Calculated properties

crystal	space group	case	method	remark	result
gas-phase reaction Si(SiCl3)(OMe)3 → Si(OMe)3 + SiCl3	-	-	a collision-limit estimate on CCSD(T)//PBE0-D3(BJ)	not checked against measurements	log10 of an upper bound on the high-pressure rate constant in s⁻¹ (200 °C) -18.5; log10 of an upper bound on the high-pressure rate constant in s⁻¹ (300 °C) -11.7; log10 of an upper bound on the high-pressure rate constant in s⁻¹ (400 °C) -7.0
bare tungsten(110)	-	reaction Ta(NMe2)5 → Ta(NMe2)4* + NMe2* (Ta(NMe2)5 = pentakis(dimethylamido)tantalum) at a full inhibitor layer of (dimethylamino)trimethylsilane (bound by SiMe3(NMe2) → SiC5H14N* + ½ H2; 2.0 per nm²), less one molecule per cell,, 1.48 nm² cell	r2SCAN+rVV10	not checked against measurements; its electronic state is in doubt; the top may be a constrained point on the way into the layer	activation barrier (from the adsorbed state) 1.06 eV
Si-centred dangling bond with O₂Si back-bonds near the interface of SiO2 grown on Si(111)	-	1.4 Å into the amorphous SiO2 from interface 1, total charge 0, reaction: Si• + H2 → Si-H + H	LC-ωPBE	one path at one site in one model; the released atom ends up bonded, not free; an end point may not be fully relaxed; more than one step, with one saddle converged; the same calculation in HSE06 missed its lab check	energy of the transition state relative to the neutral dangling bond alone and H2 in the gas 0.89 eV
the reaction Rh(EtCp)(CO)* → Rh(EtCp)* + CO* on Rh(111)	-	-	r2SCAN+rVV10//rev-vdW-DF2	the same calculation in rev-vdW-DF2 missed its lab check; the slab's lower magnetic state isn't used	activation barrier from the adsorbed reactant 0.08 eV
single Na atom on defective monolayer h-BN (free-standing, single B vacancy)	-	where it lands	r2SCAN+rVV10	this method missed its lab check	distance from the sheet's mid-plane 1.91 Å
amorphous In-Ga-Zn oxide (In:Ga:Zn = 3:2:1)	-	In atom (bonded to 5 O at 2.07 to 2.17 Å), defect-free, quenched sample 2	r2SCAN with semicore states	such values missed their lab check, which had only other elements; a learned potential made the glass	quadrupole coupling C_Q of ¹¹⁵In 217 MHz
monoclinic HfO2	P21/c	In on Hf's site next to a vacancy of O, charge 0, spin 1/2, on the O site with 3 Hf at a mean 2.08 Å, about C1 symmetry, nucleus: In with 5 O at 2.12 to 2.32 Å, part of the defect and with the most spin	HSE06	this charge is never the stable one; the isotropic part lacks core polarization	principal ¹¹⁵In hyperfine value (smallest in size) 2861 MHz; principal ¹¹⁵In hyperfine value (middle in size) 2868 MHz; principal ¹¹⁵In hyperfine value (largest in size) 3084 MHz
amorphous In-Ga-Zn oxide (In:Ga:Zn = 1:1:4)	-	O atom (bonded to 1 In and 4 Zn; to 4 Zn without the defect; 3.63 Å from the defect) at interstitial H (charge +1; as a hydroxyl; nearest metals In at 2.5 Å, Zn at 2.5 Å, Zn at 2.5 Å, Zn at 2.7 Å and In at 2.8 Å)	LAK on r2SCAN geometries	such values missed their lab check; a learned potential made the glass; includes a lasting rearrangement of the glass	quadrupole coupling C_Q of ¹⁷O 1.96 MHz
amorphous Si2N2O with 1.7 NH2, 3.4 OH and 3.4 NH per nm²	-	reaction N-H* + MoCl5 → N-MoCl4* + HCl at a full inhibitor layer of (dimethylamino)trimethylsilane (bound by SiMe3(NMe2) + H* → SiC3H9* + C2H7N; 2.5 per nm²), 1.18 nm² cell	r2SCAN+rVV10	not checked against measurements; its edge-sharing tetrahedra may be unusually reactive; one patch of a glass that a learned potential made; the slab has a lower form	transition-state energy (relative to the separated reactants) 0.01 eV; activation barrier (from the adsorbed state) 0.59 eV; shift of the transition-state energy by the inhibitor (inhibited less uninhibited surface, each at its best site) 0.56 eV; reaction energy (from the separated reactants to the separated products) 0.34 eV
Pd2Si	P-62m	Si on Pd's site paired with one Pd vacancy	r²SCAN	this method missed its lab check on diffusion in compounds; its lowest form is 2 × Pd vacancy plus Si interstitial; a lower path may exist; may depend on the cell's size; the crystal distorts easily, so it may depend on the cell	migration barrier (along c) 1.41 eV; migration barrier counted from the lowest metastable state on its path (along c) 1.30 eV; saddle-point energy relative to the unreconstructed defect (along c) 0.96 eV
(CH3)3CN adsorbed on Si-terminated tetragonal MoSi2(112) precovered with 7.3 N per nm²	-	1.24 nm² cell	RPBE//rev-vdW-DF2	the same calculation in rev-vdW-DF2 missed its lab check on clean surfaces; the surface itself rearranges; an adsorbed state may be short-lived; the layer has a lower arrangement that the search missed; may include a further rebuilding of the surface	formation energy (against CH4(g), NH3(g) and H2(g)) 3.91 eV; change in adsorption energy from the clean surface (positive if weaker) 0.33 eV
amorphous In-Ga-Zn oxide (In:Ga:Zn = 1:2:1)	-	Zn atom (bonded to 5 O; to 4 O without the defect; 3.86 Å from the defect) at an O vacancy holding two H (charge +2; as one H on metal and a hydroxyl; the missing O was bonded to 1 In, 2 Ga and 1 Zn; nearest metals Ga at 1.7 Å, Ga at 2.2 Å, In at 2.4 Å, Zn at 2.5 Å and Zn at 3.6 Å)	HSE06 on r2SCAN geometries	such values missed their lab check; a learned potential made the glass	quadrupole coupling C_Q of ⁶⁷Zn -26.0 MHz